Calculated properties

Q: What does rev-vdW-DF2 give for Ru(chd)(CO)3 adsorbed on Al/Ru-terminated RuAl(110) (chd: 1,3-cyclohexadiene) (remark: this method missed its lab check on binding energies)?
A: The ΔG_ads (harmonic approximation, 200 °C, 10 Pa) is -2.18 eV, the ΔG_ads (harmonic approximation, 300 °C, 10 Pa) is -1.84 eV and the ΔG_ads (harmonic approximation, 400 °C, 10 Pa) is -1.50 eV.

Q: What does r2SCAN+rVV10 give for the band of the antisymmetric deformation of CH3 bonded to Si (mixed with the antisymmetric deformation of CH3 bonded to N; 4 modes per cell) at the reacting site before the step O-H* + O-SiMe2(NMe2)* → (O)2SiMe2* + HNMe2 (earlier: SiMe2(NMe2)2 binds at O-H and loses NMe2 as HNMe2) on hydroxylated α-Al2O3(0001), with 15.3 bridging OH per nm² (1.4 nm² cell) (remark: such values missed their lab check in r2SCAN+rVV10)?
A: The position of the band's lowest-lying mode in the harmonic approximation is 1444 1/cm and the upper end of the band's harmonic frequency range is 1476 1/cm.

Q: What does r2SCAN meta-GGA give for sigma-5 (210)[001] symmetric tilt grain boundary in fcc Cu with Nb impurity (one solute atom per 0.86 nm²) (remark: not checked against measurements)?
A: The FS segregation energy with the solute in its most stable site on either fracture surface, substitutional site in bulk Cu as zero (negative = bound) is -0.46 eV.

Task: estimate the HSE06 hybrid DFT result for the complex formed by a missing oxygen atom and a carbon-on-oxygen substitution in cubic Y2O3 (in the lowest form on its migration path) (remark: a rival form or path lies close; not checked against measurements).
Answer: relaxation volume ΔV_rel of the -2 charge state, Fermi energy at the valence band edge 11.7 Å^3 and relaxation volume at charge -2, Fermi level at the bottom of the conduction band 2.4 Å^3

Q: What does ωB97X-D3(BJ) give for the transition state of the gas-phase abstraction Pt(MeCp)(CH3)3 + CF3 → Pt(cyclo[C(CH2)CHCHCHCH])(CH3)3 + CHF3 (doublet path)?
A: The imaginary-mode wavenumber (magnitude) is 1695 1/cm, the sum of Hirshfeld atomic charges Σq over the fragment from reactant 1 is 0.06 e and the net spin population (α − β) on the first reactant moiety is 0.47.

Q: What does r2SCAN meta-GGA give for an isolated [10-10] nanowire with a diameter of 0.77 nm, made of hexagonal Re (P63/mmc, hexagonal) (15 atoms per repeat)?
A: The proportion of bulk bonds up to 3.29 Å long missing from the unrelaxed as-cut structure is 34 % and the undercoordinated atom fraction (as cut, before relaxation) is 93 %.

Q: What does rev-vdW-DF2 on r2SCAN+rVV10 geometries give for the reaction Mg-O + HF → Mg-F + H-O of one molecule with one Mg-O bond in amorphous CaMgSi2O6 (at one 1.92 Å bond picked as typical, with the attacked Mg bonded to 4 O, and the leaving O to 1 Si, 1 Mg and 1 Ca at angles of 128° and 133° to the bond) (remark: the same calculation in r2SCAN+rVV10 missed its lab check on reaction energies; a learned potential made the glass; other bonds change too; the search is unsure in glasses with a metal; the molecule falls apart with no barrier; the attacked bond doesn't fully break)?
A: The ΔE_rxn (vs. free molecule + empty glass, negative = favourable) is -0.24 eV.

Q: What does PBEsol on r2SCAN+rVV10 geometries give for a polar o-phase (Pca21) Hf0.5Zr0.5O2 (011) film with 8 layers of metal ions and vacuum on both sides (polar axis c, Hf and Zr in alternate planes, 1×2 cell, with 3 × (F⁻ added on the positive face and O replaced by F on the negative face) per 75 Å² cell) (remark: not checked against measurements; it may have no barrier to the lower form; only metastable)?
A: The vacuum level on the side the polarization points toward minus that on the opposite side is -0.03 eV.